DFT results

Q: What does r²SCAN+rVV10 with HSE06 band edges give for Fm-3m Co2FeAl(111) on P63mc CdS(10-10) (remark: this method failed a lab check: a barrier's change between two metals on one substrate)?
A: The n-type Schottky barrier is 0.502 eV and the p-type Schottky barrier is 1.69 eV.

Q: What does r²SCAN+rVV10 give for a TbZn (111)/Ti (0001) stack?
A: The separation work is 2.95 J/m^2, the shortest nearest-neighbor distance across the interface is 2.71 Å and the contact potential difference V_CPD is -0.911 eV.